Simulation summary

* *CH2C(C)C(CH3)CO → *CHC(C)C(CH3)CO + *H over Ru(10-15): rev-vdW-DF2 (remark: the barrier may be far too high, as the path may not begin at the reactant's lowest pose) carbon-hydrogen distance in the activated complex (bond being broken) 1.65 Å, magnitude of the TS imaginary frequency with the slab atoms held fixed 852 cm⁻¹, net adsorbate charge at the transition state from Bader analysis -1.25 e, zero-point energy correction to the forward activation energy -0.15 eV
* the reaction CHCHCO* + O* → CCHCO* + OH* on Ni(111): rev-vdW-DF2 carbon-hydrogen distance in the activated complex (bond being broken) 1.45 Å, length of the forming H-O bond in the transition state 1.24 Å, magnitude of the TS imaginary frequency with the slab atoms held fixed 1639 cm⁻¹, net adsorbate charge at the transition state from Bader analysis -1.50 e, zero-point energy correction to the forward activation energy -0.15 eV
* the reaction CCHCHCHCHC* → CCHCHCCHC* + H* on Rh(111): rev-vdW-DF2 carbon-hydrogen distance in the activated complex (bond being broken) 1.54 Å, magnitude of the TS imaginary frequency with the slab atoms held fixed 962 cm⁻¹, net adsorbate charge at the transition state from Bader analysis -0.66 e, zero-point energy correction to the forward activation energy -0.20 eV
* the reaction CH3* → CH2* + H* on Ir(111) precovered with 7.8 CH3 per nm², 1.03 nm² cell: rev-vdW-DF2 carbon-hydrogen distance in the activated complex (bond being broken) 1.59 Å, magnitude of the TS imaginary frequency with the slab atoms held fixed 656 cm⁻¹, net adsorbate charge at the transition state from Bader analysis -0.16 e, zero-point energy correction to the forward activation energy -0.16 eV
* reaction WH2Cp2* + O* → WH2(cyclo[CCHCHCHCH])(Cp)* + OH* on W(110): rev-vdW-DF2 (remark: the barrier may be far too high, as the path may not begin at the reactant's lowest pose) carbon-hydrogen distance in the activated complex (bond being broken) 1.62 Å, length of the forming H-O bond in the transition state 1.16 Å, magnitude of the TS imaginary frequency with the slab atoms held fixed 1145 cm⁻¹, net adsorbate charge at the transition state from Bader analysis -2.26 e, zero-point energy correction to the forward activation energy -0.18 eV
* hydrogen loss from adsorbed CH2CHC (CH2CHC* → CHCHC* + H*) on the Ni/Si-terminated NiSi(010) slab with bulk axes b < a < c: rev-vdW-DF2 carbon-hydrogen distance in the activated complex (bond being broken) 1.73 Å, magnitude of the TS imaginary frequency with the slab atoms held fixed 835 cm⁻¹, net adsorbate charge at the transition state from Bader analysis -2.15 e, zero-point energy correction to the forward activation energy -0.15 eV
* CH3C(CH)N* + O* -> CH3C(C)N* + OH* on Mo (321): rev-vdW-DF2 carbon-hydrogen distance in the activated complex (bond being broken) 1.52 Å, length of the forming H-O bond in the transition state 1.18 Å, magnitude of the TS imaginary frequency with the slab atoms held fixed 1310 cm⁻¹, net adsorbate charge at the transition state from Bader analysis -2.34 e, zero-point energy correction to the forward activation energy -0.15 eV
* *CH2C(N)CHO → *CH2C(N)CO + *H over Cu(111): rev-vdW-DF2 carbon-hydrogen distance in the activated complex (bond being broken) 1.64 Å, magnitude of the TS imaginary frequency with the slab atoms held fixed 724 cm⁻¹, net adsorbate charge at the transition state from Bader analysis -0.99 e, zero-point energy correction to the forward activation energy -0.22 eV
* surface reaction CH3N(CH2)CH3* → CH3N(CH)CH3* + H* on the Ni-terminated δ-Ni2Si(100) surface (axes b < a < c): rev-vdW-DF2 carbon-hydrogen distance in the activated complex (bond being broken) 1.80 Å, magnitude of the TS imaginary frequency with the slab atoms held fixed 549 cm⁻¹, net adsorbate charge at the transition state from Bader analysis -0.13 e, zero-point energy correction to the forward activation energy -0.14 eV
* the reaction Ir(C2H4)2(Cp)* → Ir(cyclo[CCHCHCHCH])(C2H4)2* + H* on Al/Ir-terminated IrAl(110): rev-vdW-DF2 carbon-hydrogen distance in the activated complex (bond being broken) 1.47 Å, magnitude of the TS imaginary frequency with the slab atoms held fixed 486 cm⁻¹, net adsorbate charge at the transition state from Bader analysis -0.06 e, zero-point energy correction to the forward activation energy -0.15 eV
* the reaction CH3CHC* → CH2CHC* + H* on Si-terminated TiSi(210) (axes b < c < a): rev-vdW-DF2 carbon-hydrogen distance in the activated complex (bond being broken) 1.67 Å, magnitude of the TS imaginary frequency with the slab atoms held fixed 551 cm⁻¹, net adsorbate charge at the transition state from Bader analysis -1.73 e, zero-point energy correction to the forward activation energy -0.14 eV
* the reaction Pt(CH3)2(cod)* → Pt(cyclo[CH2CH2CHCHCH2CHCHCH])(CH3)2* + H* on Si-terminated PtSi(011) (axes b < a < c), cod: 1,5-cyclooctadiene: rev-vdW-DF2 (remark: it probably has a faster way to split) carbon-hydrogen distance in the activated complex (bond being broken) 2.06 Å, magnitude of the TS imaginary frequency with the slab atoms held fixed 111 cm⁻¹, net adsorbate charge at the transition state from Bader analysis -0.98 e, zero-point energy correction to the forward activation energy -0.20 eV